Calculated properties

crystal & space group & case & method & remark & result \\
\hline
low quartz (silica) & - & boron on the silicon site, most stable configuration of each charge state & DFT-HSE06 & the supercell may bias an open shell's anisotropy; not checked against measurements & defect level E(0/-1) − E$_{v}$, hydrostatic strain with ΔV/V₀ = -1.5% 1.932 eV; defect level E(0/-1) − E$_{v}$, hydrostatic strain with ΔV/V₀ = +1.5% 1.981 eV; defect level E(0/-1) − E$_{v}$, (001) biaxial strain of -2% 1.916 eV; defect level E(0/-1) − E$_{v}$, (001) biaxial strain of +2% 1.986 eV; CTL (0/-1) from the valence band edge at -1% strain, [100] uniaxial loading, most favourable orientation 1.969 eV; CTL (0/-1) from the valence band edge at +1% strain, [100] uniaxial loading, most favourable orientation 1.964 eV \\
Cu_i in amorphous Ge$_{2}$As$_{3}$Se$_{5}$ & - & charge state q = +2, electron chemical potential at midgap, average over the cells' most stable sites & DD-PBE0 on r2SCAN geometries & not checked against measurements; a learned potential made the glass; the guest binds to a flaw of the glass in some cells; charge or spin leaves the guest in some cells & insertion energy relative to an isolated Cu atom -2.24 eV \\
C1 Re2 & P6$_{3}$/mmc & - & RPBE & not checked against measurements & λ$_{ep}$ 0.253; electron–phonon transport coupling parameter λ$_{tr}$ for current along a 0.286; transport electron-phonon coupling constant λ$_{tr}$ along c 0.287; logarithmic average phonon frequency ω$_{log}$ 29.6 meV \\
the reaction Al(N(CH3)2)2* → Al(N(CH3)2)* + N(CH3)2* on Al-terminated RuAl(100) & - & - & r2SCAN+rVV10//rev-vdW-DF2 & this method puts whole depositions too far uphill & ΔE$_{rxn}$ (species adsorbed separately) 0.81 eV \\
In-Ga-Zn oxide (amorphous, 1:4:1 metal atomic ratio) & - & O atom (bonded to 2 Ga and 1 Zn at 1.85 to 2.00 Å), defect-free, melt-quenched sample 2 & HSE06 on r2SCAN geometries & such values missed their lab check; a learned potential made the glass & oxygen-17 quadrupolar coupling C_Q 3.96 MHz \\
vacuum-separated ZrO$_{2}$ (011) slab containing 8 cation planes and constructed from the non-centrosymmetric orthorhombic structure (space group Pca2_1) & - & polar c axis, F⁻ adsorption on the positive face and H⁺ adsorption on the negative face, 1 of each per 38 Å² surface cell & one-shot HSE06 on r2SCAN+rVV10 orbitals and geometries & not checked against measurements; sensitive to the arrangement of H; the k-mesh can miss a band edge & electron affinity E$_{vac}$ − E$_{C}$ (bulk E$_{C}$, surface with positive bound polarization charge) 3.63 eV; E$_{ea}$ relative to the bulk conduction-band edge (negatively polarised face) 1.25 eV \\
the gas-phase dissociative ionization e⁻ + GeFI2 → GeFI + I⁺ + 2 e⁻ & - & - & B2GP-PLYP-D3(BJ)//ωB97X-D3(BJ) & not checked against measurements & thermodynamic threshold (T = 0 K) 11.16 eV \\
4H-silicon carbide & - & silicon self-interstitial, spin-polarized, total moment 1 μB at charge state +3 and 0 μB at charge state +2 & DFT-HSE06 & one charge is never the lowest (negative U) & configuration coordinate displacement ΔQ for the +3/+2 transition 0.67 amu^½ Å; ΔR$_{max}$ between charge states +3 and +2 0.05 Å \\
TiSi2 & Fddd & free-standing 1.49 nm thick (001) film, with a the shortest axis and c the longest, 7 atomic layers, 300 K, current along [1-10] & DFT-r2SCAN & not checked against measurements & ballistic conductance per unit width 7.05 G₀/nm; ballistic conductance per unit cross-sectional area 0.366 ×10¹⁵ S/m²; per-area ballistic conductance ratio (G/A)/(G/A)_bulk 0.589; (σ/τ)/(σ/τ)_bulk at equal constant τ 0.366 \\
interstitial H in amorphous In-Ga-Zn oxide (In:Ga:Zn = 2:1:1) & - & - & DFT-r2SCAN & a learned potential made the glass; not checked against measurements & standard deviation over sites of the lowest single-hop barrier for proton transfer to another O, charge +1 0.27 eV \\
In-Ga-Zn oxide (amorphous, 1:3:6 metal atomic ratio) & - & Ga atom (bonded to 5 O at 1.88 to 2.10 Å), defect-free, melt-quenched sample 2 & HSE06 on r2SCAN geometries & such values missed their lab check; a learned potential made the glass; the sign means little, as η is near 1 & ⁷¹Ga C_Q -20.1 MHz \\
In-Ga-Zn oxide (amorphous, 3:2:1 metal atomic ratio) & - & O atom (bonded to 2 In and 1 Ga; 3.35 Å from the defect) at an O vacancy (charge 0; the missing O was bonded to 2 In and 1 Ga; nearest metals In at 1.8 Å, In at 2.3 Å, Ga at 2.6 Å, Ga at 3.0 Å and Ga at 3.3 Å) & LAK on r2SCAN geometries & such values missed their lab check; a learned potential made the glass; it may ionize in a larger cell & oxygen-17 quadrupolar coupling C_Q 5.25 MHz \\
Cl-substituted anatase TiO$_{2}$(101), with 1.7 O/nm² of the initially bare surface replaced by 2 Cl per O & - & reaction O(surface) + Cl2(g) → 2 Cl(surface) + 1/2 O2(g), A = 1.16 nm² per surface cell & HSE06//r2SCAN+rVV10 & not checked against measurements & mean differential reaction energy over the range from zero to this coverage -0.05 eV \\
cubic diamond (carbon) & - & iron substitutional, charge state 0, 1×10²⁰ defects per cm³ & HSE06 (partly with r2SCAN force constants) + T-matrix and Boltzmann transport & the same calculation in r2SCAN missed its lab check; from a small supercell, whose images affect the defect strongly & drop in κ$_{lat}$ at T = 300 K 74 %; extra thermal resistivity at T = 300 K 1.1 m K/kW \\
oxidative addition reaction Ru(CO)$_{4}$ + NH$_{3}$ → RuH(NH$_{2}$)(CO)$_{4}$ in the gas phase & - & - & transition-state theory with Eckart tunneling on ωB97M-V//ωB97X-D3(BJ) & this method missed its lab check on rates; may be far slower at low pressure & log10 of the bimolecular rate constant in cm³/(molecule·s) at 100 °C (high-pressure limit) -23.8; log10 of the bimolecular rate constant in cm³/(molecule·s) at 200 °C (high-pressure limit) -21.7; log10 of the bimolecular rate constant in cm³/(molecule·s) at 300 °C (high-pressure limit) -20.2; log10 of the bimolecular rate constant in cm³/(molecule·s) at 400 °C (high-pressure limit) -19.1 \\
reaction [RuCl2(CO)3]2(g) → 2 Ru(s) + 3 C(s) + 3 CO2(g) + 2 Cl2(g) & - & - & rev-vdW-DF2 & this method missed its lab check, putting depositions too far uphill & ΔE$_{rxn}$ (electronic) 2.17 eV; reaction free energy at 200 °C with each gas at 1 bar -0.09 eV; reaction free energy at 300 °C with each gas at 1 bar -0.54 eV; reaction free energy at 400 °C with each gas at 1 bar -0.97 eV \\
gas-phase reaction MoH2Cp2 → MoH2Cp + Cp & - & - & PBE0-D3(BJ) & not checked against measurements; a ground state's spin is unsure & heat of reaction, ΔH, at 298 K 483.1 kJ mol⁻¹; entropy change on reaction at a temperature of 298 K and a pressure of 1 bar 260 J/(mol K) \\
vacancy left by removing one Si atom from the Si-terminated (211) surface of CuAl$_{2}$-type Ta$_{2}$Si & - & surface atoms displaced to the lowest-energy structure found in the as-cut cell & r2SCAN + transition-state theory with r2SCAN vibrations & this method missed its lab check on pure metals' adatoms; this form of the face wouldn't be stable in equilibrium & decimal logarithm of the defect diffusivity in cm²/s for surface migration across [$\bar{1}$11] at 300 °C -24.0; log10 of the surface diffusion coefficient for mass transport times layer thickness, δD_s in cm³/s, at 100 °C across [$\bar{1}$11] for the stoichiometric crystal -49.3; log10 of the surface diffusion coefficient for mass transport times layer thickness, δD_s in cm³/s, at 300 °C across [$\bar{1}$11] for the stoichiometric crystal -35.3; log10 of the surface diffusion coefficient for mass transport times layer thickness, δD_s in cm³/s, at 400 °C across [$\bar{1}$11] for the stoichiometric crystal -31.4 \\
dicobalt hexacarbonyl tert-butylacetylene adsorbed on Mo(110), with half a layer of O in threefold hollows (2×1) & - & coverage 0.55 per nm², reacted: 1 of its O on 2 Mo, 1 of its Co on 2 Mo, rearranged, and in the adsorbate 1 Co-C bond opened and 1 C-C and 1 Co-C bonds formed & rev-vdW-DF2 & not checked against measurements; other products may be lower & reactive adsorption energy from the gas (negative if exothermic) -1.45 eV \\
amorphous InGaZnO$_{4}$ with a low mass density of 5.24 g cm⁻³ & - & O atom (neighbours Ga at 1.91 Å (which has 4 O), In at 2.14 Å (5 O), In at 2.25 Å (6 O), In at 2.38 Å (5 O); 2.7 Å from the defect) at an O vacancy holding one H (charge +1; as H on metal; the missing O was bonded to 2 In and 1 Ga; nearest metals Ga at 1.8 Å, In at 2.3 Å, In at 2.4 Å, Ga at 3.3 Å and In at 3.4 Å) & HSE06 ΔSCF on r2SCAN geometries & not checked against measurements; a learned potential made the glass; without the cell's charged background, about 0.2 eV higher per unit of positive charge & core-electron binding energy shift ΔCEBE of O 1s from the O mean in the defect-free film 0.17 eV \\
gaseous SiMe(OEt)2 & - & name: diethoxo(methyl)silicon & CCSD(T)//ωB97X-D3(BJ) & not checked against measurements & ionization energy without geometry relaxation 7.25 eV; first adiabatic ionization energy 5.75 eV; vertical electron affinity EA_v 0.49 eV; electron affinity E(optimized neutral) − E(optimized anion) 1.21 eV; vertical detachment energy of the anion 1.98 eV \\
gaseous BHMeCl & - & name: chloro(methyl)borane & binary-encounter-Bethe (BEB) theory on Hartree-Fock orbitals with an ωB97M-V threshold & not checked against measurements & total electron-impact ionization cross section Q$_{ion}$(12 eV) 0.112 Å²; total electron-impact ionization cross section Q$_{ion}$(15 eV) 0.756 Å²; total electron-impact ionization cross section Q$_{ion}$(20 eV) 2.69 Å²; total electron-impact ionization cross section Q$_{ion}$(30 eV) 5.48 Å²; total electron-impact ionization cross section Q$_{ion}$(50 eV) 7.74 Å²; total electron-impact ionization cross section Q$_{ion}$(70 eV) 8.17 Å² \\
a-In-Zn-O (cation ratio In:Zn = 1:3) & - & In atom (bonded to 5 O; 3.69 Å from the defect) at an O vacancy (charge 0; the missing O was bonded to 1 In and 3 Zn; nearest metals Zn at 1.7 Å, In at 1.9 Å, Zn at 2.1 Å, Zn at 2.4 Å and Zn at 3.2 Å) & LAK on r2SCAN geometries & such values missed their lab check, which had only other elements; a learned potential made the glass; it may ionize in a larger cell & ¹¹⁵In quadrupolar coupling constant C_Q 171 MHz \\
gaseous NiCl2(AsH3) & - & name: (arsine)dichloronickel & ωB97M-V//ωB97X-D3(BJ) & - & multiplicity of the electronic ground state 3 \\
zinc oxide (ZnO) & - & arsenic on the oxygen site, -1 charge state, 1 × 10²⁰ defects per cm³, excluding phonon scattering by free carriers & r2SCAN + T-matrix and Boltzmann transport & this method missed its lab check on dopants that give free carriers & average defect scattering rate of 1.5 THz phonons from mass contrast alone 0.85 ns⁻¹; average defect scattering rate of 2 THz phonons from mass contrast alone 3.4 ns⁻¹; average defect scattering rate of 3 THz phonons from mass contrast alone 15 ns⁻¹; average defect scattering rate of 4 THz phonons from mass contrast alone 8.8 ns⁻¹ \\
(Mg, Hf)-codoped w-AlN with Mg on 16.7% and Hf on 16.7% of cation sites & - & (0001) film, 0% biaxial strain, one Al$_{32}$Mg$_{8}$Hf$_{8}$N$_{48}$ SQS & r2SCAN+rVV10 & - & ECN of Al 3.9; average bond distance of Al to its bonded neighbors 1.902 Å; ECN of Mg 3.9; average bond distance of Mg to its bonded neighbors 2.060 Å; ECN of Hf 4.0; average bond distance of Hf to its bonded neighbors 2.042 Å \\
amorphous In-Ga oxide (In:Ga = 1:2) & - & In atom (neighbours O at 2.02, 2.08, 2.15, 2.16 and 2.24 Å; nearest metal Ga at 3.35 Å; 3.83 Å from the defect) at an O vacancy (charge +1; the missing O was bonded to 1 In and 2 Ga; nearest metals Ga at 1.5 Å, Ga at 2.1 Å, In at 2.2 Å, Ga at 3.4 Å and Ga at 3.4 Å) & DFT-r2SCAN & not checked against measurements; a learned potential made the glass; this method's Ga and In couplings were 30 to 70% too small in two measured radicals; the isotropic part lacks core polarization; this form is never the stable one in HSE06 & ¹¹⁵In isotropic hyperfine coupling constant -13.0 MHz; principal value of A(¹¹⁵In) with the smallest magnitude -12.6 MHz; principal value of A(¹¹⁵In) with the second-largest magnitude -13.0 MHz; ¹¹⁵In hyperfine interaction along the principal axis of strongest coupling -13.3 MHz \\
Al3 Ru2 & I4/mmm & chlorine on the aluminum site, Al 2a site & RPBE & not checked against measurements & relative formation energy of Cl (most stable site = 0) under extreme Ru-rich conditions, at which a native defect forms at no energy cost 1.63 eV; relative formation energy of Cl (most stable site = 0) under extreme Al-rich conditions, at which a native defect forms at no energy cost 2.14 eV; formation energy above that of the most favorable Cl site, for chemical potentials at the middle of their allowed range 1.63 eV \\
gas-phase reaction Hf(MeCp)2(CH3)2 + SiH3NHSiH3 → Hf(N(SiH3)2)(MeCp)(CH3)2 + MeCpH & - & second reactant: a molecular model of an imide bridge; surface modeled: silicon nitride; MeCpH: 1-methylcyclopentadiene & ωB97M-V//ωB97X-D3(BJ) & not checked against measurements & reaction enthalpy ΔH$_{r}$ (298 K) 64.2 kJ mol⁻¹; reaction free energy ΔG at 100 °C and 1 bar 52.4 kJ mol⁻¹; reaction free energy ΔG at 200 °C and 1 bar 49.6 kJ mol⁻¹; reaction free energy ΔG at 300 °C and 1 bar 46.9 kJ mol⁻¹; reaction free energy ΔG at 400 °C and 1 bar 44.3 kJ mol⁻¹ \\
gas-phase reaction Si(NHiPr)(NMe2)3 → SiH(NMe2)3 + HN=CMe2 & - & - & ωB97M-V//PBE0-D3(BJ) & not checked against measurements & ΔrH(298 K) 152.1 kJ mol⁻¹; Gibbs free energy of reaction at 298 K and 1 bar 95 kJ mol⁻¹; Gibbs free energy of reaction at 500 K and 1 bar 55 kJ mol⁻¹; Gibbs free energy of reaction at 700 K and 1 bar 16 kJ mol⁻¹ \\
S in place of one Ru atom 4.2 Å below the Ru(0001) surface & - & - & RPBE on rescaled rev-vdW-DF2 geometries & the same calculation in rev-vdW-DF2 missed its lab check on pure metals & incorporation energy of S in place of Ru (vs. gaseous H$_{2}$S less H$_{2}$ for S, crystalline Ru for the removed atom) 2.34 eV \\
otherwise clean Si(001)-2×1, with its top two layers of Ge & - & reaction Cl* + H* → HCl(g) (recombinative desorption) at neighbouring atoms of two dimers in one row (Ge-Cl and Ge-H), lateral cell area of 2.36 nm² & r2SCAN+rVV10 & this method missed its lab check on barriers; a state with two lone dangling bonds may have a lower, spin-polarized form & activation energy E$_{a}$ 1.27 eV; max(E$_{j}$ − E$_{i}$) over all states i and later states j of the reaction path, including the desorbed state 1.72 eV \\